PBE run on NbN on a seven-monolayer aluminum nitride film on GaN strained by +0%, with indium in channel plane 4 (remark: planes in order from the GaN) finished: average ΦB = 1.61 eV, smallest buckling of any nitride plane = 0.58 Å, two-dimensional electron gas (2DEG) depth = 7.91 Å